1. tetragonal AgLaMgSn2 (I-4m2): PET-MAD-S 1.6 (machine-learned potential) volume per atom 25.4 Å^3/atom
2. WAlCu (I4mm): DFT (r2SCAN) volume per atom 14.0 Å^3/atom
3. Cd2Ti2SnO8 (C2/m): DFT (r2SCAN) volume per atom 12.6 Å^3/atom
4. monoclinic Mg3MoN4 (C2/m): DFT (r2SCAN) volume per atom 12.1 Å^3/atom